Within DFT (LDA), cubic Tl2SeBr6 in Fm-3m (remark: doubtful) is found to have a reciprocal of the direction-averaged inverse hole effective mass of 1.107 m_0.

orthorhombic AlAgSeS in I2_12_12_1 was studied in DFT-PBEsol (remark: doubtful), where its reciprocal of the direction-averaged inverse hole effective mass equals 1.083 m_0.

Within DFT-PBE, orthorhombic lanthanum yttrium aluminum oxide La2YAl3O9 in Cmmm ((001) in-plane biaxial strain of +3%) (remark: doubtful) is found to have a reciprocal of the direction-averaged inverse hole effective mass of 0.889 m_0.

Within DFT (r2SCAN), rhombohedral ordered Sc0.4In0.2Ga0.4N in R3m is found to have a reciprocal of the direction-averaged inverse hole effective mass of 0.666 m_0.

trigonal ZrSiC2 in P3m1 was studied in DFT (LDA), where its reciprocal of the direction-averaged inverse hole effective mass equals 1.133 m_0.

Within LAK, monoclinic yttrium indium nitride YIn5N6 in P2/m (remark: doubtful) is found to have a reciprocal of the direction-averaged inverse hole effective mass of 0.485 m_0.

MgZn2Se3 in P3m1 (on the lattice of MgZn2S3) was studied in DFT-PBEsol, where its reciprocal of the direction-averaged inverse hole effective mass equals 0.370 m_0.

cubic NaO3F in P2_13 was studied in revPBE, where its reciprocal of the direction-averaged inverse hole effective mass equals 5.535 m_0.

hexagonal potassium zinc selenide K6ZnSe4 in P6_3mc ((0001) in-plane biaxial strain of +1.5%) was studied in DFT (r2SCAN), where its reciprocal of the direction-averaged inverse hole effective mass equals 1.077 m_0, its strain energy per atom equals 1.678 meV/atom and its mean in-plane stress σ_∥ (positive = tensile) equals 0.581 GPa.

LaLi2GaO4 in C2/m (at 10 GPa) was studied in DFT-PBEsol (remark: doubtful), where its reciprocal of the direction-averaged inverse hole effective mass equals 2.646 m_0.

monoclinic scandium niobium oxide ScNbO4 in P2_1 was studied in DFT-PBE (remark: doubtful), where its reciprocal of the direction-averaged inverse hole effective mass equals 1.720 m_0.

monoclinic ordered Ba0.5Ca0.5HfO3 in Pm (uniaxial [010] strain of +2.25%, laterally clamped) was studied in DFT-PBEsol (remark: doubtful), where its reciprocal of the direction-averaged inverse hole effective mass equals 1.753 m_0.